DFT results

Crystal & Space group & Method & Result \\
\hline
Ca2Zn2P3 & C2/m, monoclinic & DFT (r2SCAN) & nearest neighbours (P–P) 2.25 Å; nearest neighbours (Zn–P) 2.40 Å; nearest neighbours (Ca–P) 2.87 Å \\
Cu3Al14S24 & Cm, monoclinic & DFT (r2SCAN) & nearest neighbours (Cu–S) 2.18 Å; nearest neighbours (Al–S) 2.22 Å \\
TiNiPd2 & P4/mmm, tetragonal & DFT (r2SCAN) & nearest neighbours (Ni–Pd) 2.68 Å; nearest neighbours (Ti–Pd) 2.68 Å \\
PrAuSn & P6_3/mmc, hexagonal & DFT (r2SCAN) & nearest neighbours (Au–Sn) 2.71 Å; nearest neighbours (Pr–Au) 3.40 Å \\